* In5N3As2 (space group R-3m): r2SCAN DOS within ~0.2 eV of E$_{F}$ 0.241 states/eV per atom